Calculated properties

The 155Gd Mössbauer spectrum of GdNi(SO4)(OH)3 (Pnma) was studied in r2SCAN, where its isomer shift δ at the Gd site referred to a source embedded in SmPd₃ equals 0.60 mm/s, its nuclear quadrupole coupling constant of gadolinium equals -12.93 mm/s, its electric field gradient Vzz at Gd equals -29.4 ×10²¹ V/m² and its electric field gradient asymmetry η at the gadolinium nucleus equals 0.09.

AmBi₂IO₄ (P4/mmm) was studied in r2SCAN, where its largest local spin moment inside an integration sphere equals 5.54 Bohr magnetons.

B₃FeRh₆ (Cm) was studied in r2SCAN, where its plasma frequency ωp equals 1.97 eV, its root-mean-square Fermi velocity equals 1.61 ×10⁵ m/s, its ρ·λ equals 22.7 ×10⁻¹⁶ Ω m², its min. plasma freq. equals 1.79 eV, its ħω_p (max) equals 2.10 eV and its resistivity × MFP along the best axis equals 20.7 ×10⁻¹⁶ Ω m².

CuGdPbSe₃ (Cmcm) was studied in r2SCAN+rVV10 shifted to the HSE06 gap, where its refractive index at 589 nm for light polarized along a equals 3.77, its nb(589 nm) equals 3.45 and its index of refraction along c at a wavelength of 589 nm equals 3.42.

Within r2SCAN+U, F₄FeMg (P1̄) is found to have a B/G of 1.97, a compressional wave velocity of 5.58 km/s, a transverse sound velocity of 3.07 km/s, an average elastic wave velocity vm of 3.42 km/s, a ΘD of 450 K and a minimum lattice thermal conductivity of 1.3 W/(m K).

PtS₆V₂ (C2/m) was studied in r2SCAN+rVV10, where its elastic constant C11 equals 49.9 GPa, its elastic constant C12 equals 12.2 GPa, its elastic constant C13 equals 20.9 GPa, its elastic constant C22 equals 166 GPa, its elastic constant C23 equals 43.9 GPa and its elastic constant C33 equals 185 GPa.

AlBaIn (C2/m) was studied in r2SCAN, where its shortest Al–Al bond length equals 2.75 Å, its dNN(In–Al) equals 2.96 Å and its dNN(Ba–In) equals 3.46 Å.

Within r2SCAN, Cu₇Mg (Fm3̄m) is found to have a mean Bader charge on magnesium atoms of 1.57 e and a mean Bader charge on copper atoms of -0.22 e.

Within r2SCAN shifted to the HSE06 gap, Eu5(PO4)3Cl (P63/m) is found to have a n(0) of 1.81, a high-frequency dielectric constant of 3.27, a refractive index at 589 nm of 1.86, a long-wavelength Δn of 0.011, a birefringence Δn at 589 nm of 0.013 and a reciprocal dispersive power of 20.

Co₃CuMg₂O₈ (R3m) was studied in HSE06, where its largest absolute integrated magnetization in any Cu atomic sphere equals 0.85 Bohr magnetons and its largest absolute integrated magnetization in any O atomic sphere equals 0.24 Bohr magnetons.

Within r2SCAN, CaGeO₆Pt (P3̄1c) is found to have a ⟨μ_spin(Pt)⟩ including induced moments of 2 Bohr magnetons.

Bi₃InTe₆ (Cmc2₁) was studied in r2SCAN shifted to the HSE06 gap with spin–orbit coupling, where its n(0) equals 5.36, its high-frequency dielectric constant equals 28.7, its refractive index at 589 nm equals 3.61, its long-wavelength Δn equals 0.959, its birefringence Δn at 589 nm equals 0.355 and its absorption threshold for vertical transitions at α = 1 μm⁻¹ equals 0.47 eV.

N₄Y₃Zr (Cmmm) was studied in r2SCAN, where its plasma frequency ωp equals 4.87 eV, its root-mean-square Fermi velocity equals 9.20 ×10⁵ m/s, its ρ·λ equals 19.2 ×10⁻¹⁶ Ω m², its min. plasma freq. equals 4.67 eV, its ħω_p (max) equals 5.02 eV and its resistivity × MFP along the best axis equals 18.3 ×10⁻¹⁶ Ω m².

Within r2SCAN, Mn₃Ta₂V (P4/mmm) is found to have an absolute value of the nuclear quadrupole coupling constant of vanadium of 1.45 MHz and a V NQR frequency ν_NQR (highest line) of 0.310 MHz.

Within r2SCAN, BSe₅Ta₄ (C2/m) is found to have an elastic constant C46 of -7.5 GPa.

NOTi₃ (R3c) was studied in r2SCAN, where its ⟨V_Bader⟩(Ti) equals 11.5 Å^3, its ⟨V_Bader⟩(O) equals 9.7 Å^3 and its ⟨V_Bader⟩(N) equals 11.4 Å^3.

MgNi₅Zn₄ (P4/mmm) was studied in r2SCAN, where its volume per atom equals 12 Å³/atom.

Within r2SCAN, Pd₃Sc₂Sn₂ (R3m) is found to have a number of electrons in occupied 3d states per Sc atom of 1.7, an occupied Sc 3d band center relative to the Fermi level of -2.28 eV, a number of electrons in occupied 4d states per Pd atom of 9.3, an occupied Pd 4d band center relative to the Fermi level of -3.55 eV, a number of electrons in occupied 5s states per Sn atom of 1.4 and an occupied Sn 5s band center relative to the Fermi level of -7.83 eV.

CdMgSe₂ (P4̄m2) was studied in GW (G0W0@r2SCAN), where its calculated band-gap energy equals 3.1 eV.

Within r2SCAN, F₅Na₂OV (P1) is found to have an E_form of -3.0 eV/atom.

Within HSE06, C₂₈H₁₆Cu₂F₈N₂O₁₀ (P1̄) is found to have a calculated band-gap energy of 4.1 eV.

Within r2SCAN+rVV10, C₃H₁₈N₉O₈Ta (Pc) is found to have an E_form of -0.5 eV/atom.

AuGaPd₂ (Fmmm) was studied in r2SCAN, where its Fermi-level density of states g(EF) in the presence of SOC equals 0.14 per eV per atom.

Within r2SCAN+rVV10, Dy₂K₃PrS₆ (C2/m) is found to have a number of electrons in occupied 3p states per K atom of 6.0, a VBM-referenced center of mass of the occupied K 3p partial DOS of -12.67 eV, a number of electrons in occupied 5d states per Pr atom of 1.8, a number of electrons in occupied 5d states per Dy atom of 1.8, a number of electrons in occupied 3p states per S atom of 4.9 and a VBM-referenced center of mass of the occupied S 3p partial DOS of -1.37 eV.

La₆PdTe₅ (C2/m) was studied in r2SCAN+rVV10, where its B0 equals 58 GPa.

Hf₃P₂Sb₂Zr (P3m1) was studied in r2SCAN, where its average imaginary part of the interband relative permittivity (800–2500 nm) equals 35.

Within r2SCAN, In₄Mg (C2) is found to have a ρλ figure of merit along the worst transport axis of 15.2 ×10⁻¹⁶ Ω m².

Within r2SCAN+U, F₃Pu (P6₃/mmc) is found to have an absolute value of the spin moment μS at the Pu site (SOC included) of 4.32 Bohr magnetons and a total spin magnetization with SOC of 4.85 μB per formula unit.

BaC₄Ni₃O₁₂ (R32) was studied in r2SCAN+U (remark: Some of its fitted couplings may be false, so none of these values can be relied on), where its antiferromagnetic ordering temperature equals 6.3 K, its MFA critical temperature Tc equals 9.2 K, its paramagnetic Curie temperature θp equals -2.9 K, its magnon band width equals 2.8 meV and its maximum spin-wave velocity equals 0.73 km/s.

Within r2SCAN, NiPtSb4 (P2/m) is found to have an average imaginary part of the interband relative permittivity (800–2500 nm) of 21.

LiCa2CuH6 (Fm-3m) was studied in r2SCAN, where its dNN(Cu–H) equals 1.77 Å, its dNN(Li–H) equals 1.84 Å and its dNN(Ca–H) equals 2.55 Å.

F₆KP (Fm3̄m) was studied in r2SCAN, where its me* (DOS) equals 0.68 m_0, its Nc at 300 K equals 1.4e+19 per cm³, its energy offset of the second conduction band from the first equals 3.34 eV, its valence-band hole effective mass equals 39 m_0 and its splitting of the top two valence bands equals 0.00 eV.